Simulation summary

Calculations on tetragonal Ta2NbW5 in P-4m2 with BEEF-vdW yield a mean density of states in a window of roughly ±0.4 eV centred on E_F of 0.559 states/eV per atom.

With rev-vdW-DF2, we obtain for neutral V(Ga) (site 2 of 2) in trigonal InGaSe2 in P3m1 (32-atom supercell) a theoretical E_gap (HOMO-LUMO) of 0.000 eV and a theoretical widest band gap in the vicinity of the Fermi level of 0.233 eV.

Calculations on the (100) facet of orthorhombic Nb2CuSi2 in Immm (7.3 Å thick film) with r2SCAN+SOC yield a work function Φ of 4.32 eV.

Calculations on the (11-20) facet of trigonal Ti2AgAl3 in P3m1 (7.3 Å thick film) with HSE12s (remark: doubtful: it includes the strain energy of another functional's geometry) yield an E_surf of 1.46 J/m².

Calculations on the (010) facet of orthorhombic Ga3Al2P4Sb in Imm2 (4.0 Å thick film) with LDA (remark: doubtful: it includes the strain energy of another functional's geometry) yield an E_surf of 0.75 J/m².

Calculations on Au(Ni) in cubic Cr3Ni in Pm-3n (on 1 of 8 sublattice sites) with HSE06 (remark: doubtful: the cells may differ in a second way, such as a distortion that only some of them made, so their differences needn't come from the stated change) yield a mean density of states in a window of roughly ±0.4 eV centred on E_F of 0.829 states/eV per atom.

Calculations on Si(Al) (5-fold site) in orthorhombic CaZn2Al2 in Cmme (on 1 of 12 sublattice sites) with LDA (remark: doubtful: it includes the strain energy of another functional's geometry) yield a substitution energy of -0.34 eV.

Calculations on Ga(Al) in orthorhombic AgAlSSe in I2_12_12_1 (on 1 of 8 sublattice sites) with HISS yield a theoretical widest band gap in the vicinity of the Fermi level of 3.158 eV and a theoretical E_gap (HOMO-LUMO) of 3.158 eV.

With MS-B86bl, we obtain for neutral H(i) in orthorhombic ZrNb2MoS8 in Imm2 (24-atom supercell) (remark: doubtful: a missing or small moment may come from starting with too little spin, or none) a M_tot per cell of 0.180 μB and a maximum spin magnetic moment on a single atom of 0.038 μB.

With PET-MAD-S 1.6 (machine-learned potential), we obtain for tetragonal ZrNb2N in P4/nmm a mean atomic volume of 15.3 A^3/atom.

Calculations on Cd substituting for Ta (site 3 of 3) in TaSe2 in P-6m2 (1 in 12) with r2SCAN+D3(BJ) yield a mean density of states in a window of roughly ±0.4 eV centred on E_F of 0.579 states/eV per atom.

Calculations on Fe substituting for Pt (site 1 of 2) in a sheet of TiSnPt2Se8 (1 in 6) with mBEEF yield a M_tot per cell of 2 μB and a maximum spin magnetic moment on a single atom of 2.019 μB.

With PBEsol, we obtain for As substituting for Ge in Y3Al4Ge2 in P31m (1 in 6) a substitution energy of -0.37 eV.

Calculations on YTaO4 in I41md with SevenNet-0 (machine-learned potential) yield a lowest optical-branch frequency at the BZ center (negative for an imaginary mode) of 68.09 cm⁻¹.

With r²SCAN, we obtain for the (100) surface of Ni5Ge in C2/m (14.7 Å film) a work function Φ of 4.37 eV.

Calculations on a neutral Pt-on-Mg antisite in Sr2MgPt4Ga3 in P-4m2 (40-atom cell, from the pure elements) with rMS-RPBEl (remark: doubtful: it includes the strain energy of another functional's geometry) yield a formation energy E_f of 0.69 eV.

With LDA, we obtain for a neutral P-on-Se antisite (site 2 of 2) in Y6GeP2Se3 in P-1 (36-atom cell) a mean density of states in a window of roughly ±0.4 eV centred on E_F of 0.267 states/eV per atom.

With r²SCAN, we obtain for tetragonal Mn3Co4Ga in I4/mmm a net spin moment of 1.52 Bohr magnetons per atom.

With HSE06, we obtain for the (10-10) facet of rhombohedral Mg2Au4CuSn in R-3m (5.3 Å thick film) a theoretical E_g of 0.00 eV.

Calculations on cubic RhNiCuGa in F-43m with PBEsol yield a C44 of 112.5 GPa, a ν_H of 0.350, a polycrystalline P-wave velocity of 5.429 km s⁻¹, a transverse wave speed c_T in a polycrystalline solid of 2.610 km s⁻¹ and a Debye temperature (elastic) of 379.9 K.

With r2SCAN+rVV10, we obtain for the (10-10) facet of hexagonal PdNiGe in P-62m (16.1 Å thick film) a work function Φ of 4.72 eV.

With optB86b-vdW, we obtain for neutral Sb(i) in rhombohedral Al6As5Sb in R3 (48-atom supercell) (remark: doubtful: the moment doesn't fit the electron count, so bands are partly filled on this k-mesh) a M_tot per cell of 0.794 μB and a maximum spin magnetic moment on a single atom of 0.125 μB.

With HSE06, we obtain for triclinic Ba4Sr2O5N in P1 (intermediate pair configuration) (remark: doubtful) a theoretical widest band gap in the vicinity of the Fermi level of 1.681 eV.

With optB86b-vdW, we obtain for cubic IrO2 in Pa-3 a mean density of states in a window of roughly ±0.4 eV centred on E_F of 0.631 states/eV per atom.